{"formula": "ZnCd3S2Se2", "sg": "Pm", "xc": "PBE", "remark": "doubtful", "ε(0)": 12}
{"formula": "WNbGeSi3", "sg": "Pm", "xc": "PBE", "remark": "doubtful: it includes the strain energy of another functional's geometry", "E_f [eV/atom]": -0.3}